Task: estimate the r²SCAN result for an ordered alloy with silicon at a site fraction x = 1/2 on the germanium sublattice of Ge [Fd-3m] (neutral GeSi supercell, space group F-43m) (remark: good to about 1 Å³).
Answer: solute-induced change in volume ΔV per atom of silicon, referenced to the pure matrix -3.2 Å³